Simulation summary

With r2SCAN+rVV10, we obtain for the (210) surface of double perovskite Cs2BiCuCl6 (Fm-3m) (remark: perhaps lowered by a distortion) a surface energy of 0.32 J/m².

Calculations on the (011) surface of Gd2Al3 (Fdd2) with r²SCAN yield a surface energy of 1.22 J/m².

With r²SCAN, we obtain for the (110) surface of Heusler Fe$_2$SiV a surface energy of 2.39 J/m².

Calculations on the (100) surface of NaCl-type lanthanum monosulfide with r²SCAN yield a surface energy of 0.64 J/m².

With r²SCAN, we obtain for the (110) surface of CrMn2AlB4 (Pmmm) a surface energy of 2.17 J/m².

With PBEsol, we obtain for the (12-31) surface of Nb3AsTe3 (P63/m) a surface energy of 0.93 J/m².

Calculations on the (20$\bar{1}$) surface of monoclinic Ge$_2$Nb$_2$Ni (C2/m) (spin-restricted) with r²SCAN yield a surface energy of 1.71 J/m².

Calculations on the (101) surface of orthorhombic Nd$_2$SSi (Cmcm) with r2SCAN+rVV10 yield a surface energy of 1.01 J/m².

With r2SCAN+rVV10, we obtain for the (0001) surface of hexagonal HfTi$_3$ (P6/mmm) a surface energy of 2.49 J/m².

Calculations on the (01$\bar{1}$2) surface of rhombohedral Br$_6$In$_2$Sn (R3) with r2SCAN+rVV10 yield a surface energy of 0.21 J/m².

Calculations on the (213) surface of Ag2ZnGeTe4 (I-4) with r2SCAN+rVV10 (remark: may be polar) yield a surface energy of 0.49 J/m².

Calculations on the (11$\bar{2}$3) surface of rhombohedral Fe$_9$Sc$_2$Th (R$\bar{3}$m) with r²SCAN yield a surface energy of 2.10 J/m².

With r²SCAN, we obtain for the (112) surface of tetragonal Ir$_3$MoTi$_4$ (I4/mmm) a surface energy of 2.70 J/m².

With vdW-DF-cx, we obtain for the (001) surface of tetragonal SeTaTi (P4/nmm) a surface energy of 0.27 J/m².

With r²SCAN, we obtain for the (22$\bar{1}$) surface of monoclinic Ca$_2$Co$_3$O$_8$ (C2/m) a surface energy of 1.07 J/m².

With r2SCAN+rVV10, we obtain for Ti₂TcIr(331) (Fm3̄m) a surface energy of 3.45 J/m².

Calculations on the (210) surface of tetragonal Bi$_2$O$_6$Tl (P4$_2$/mnm) with r²SCAN yield a surface energy of 0.83 J/m².

Calculations on the (211) surface of Ba3Nb4O12 (Im-3m) with r²SCAN yield a surface energy of 1.17 J/m².

Calculations on the (112) surface of CsPbBr3 (Pnma) with r2SCAN+rVV10 yield a surface energy of 0.26 J/m².

With r²SCAN, we obtain for the (11$\bar{2}$2) surface of hexagonal SiSn$_3$Zr$_5$ (P6$_3$/mcm) a surface energy of 1.61 J/m².

Calculations on the (101) surface of KBa3Ga5Se10Cl2 (P1) with r2SCAN+rVV10 yield a surface energy of 0.44 J/m².

With r²SCAN, we obtain for the (31$\bar{1}$) surface of monoclinic Cu$_3$Pd$_4$ (C2/m) a surface energy of 1.53 J/m².

With r²SCAN, we obtain for the (112) surface of tetragonal Ni$_3$P$_4$Pr$_2$ (P$\bar{4}$m2) (spin-restricted) a surface energy of 1.18 J/m².

Calculations on the (110) surface of BaLa3MgAlO8 (Amm2) with r²SCAN yield a surface energy of 1.11 J/m².

With r2SCAN+rVV10, we obtain for the (001) surface of monoclinic CoFe$_3$Ga (Cm) a surface energy of 2.40 J/m².

Calculations on the (10$\bar{1}$1) surface of rhombohedral GaHgSbTe (R3m) with r2SCAN+rVV10 yield a surface energy of 0.54 J/m².

With r²SCAN, we obtain for the (113) surface of W15RhB16 (C2) a surface energy of 2.31 J/m².

Calculations on the (311) surface of orthorhombic Al$_3$Ho$_2$ (Fdd2) with r²SCAN yield a surface energy of 1.38 J/m².

With r²SCAN, we obtain for the (211) surface of tetragonal AlHfZn$_2$ (P4/mmm) a surface energy of 1.99 J/m².

Calculations on the (151) surface of orthorhombic Sn$_2$Y (Cmcm) with PBEsol yield a surface energy of 1.03 J/m².

Calculations on the (201) surface of monoclinic N$_5$TiZr$_4$ (C2/m) with r²SCAN yield a surface energy of 1.84 J/m².

Calculations on the (110) surface of Ta3W4 (I4/mmm) with r²SCAN yield a surface energy of 3.18 J/m².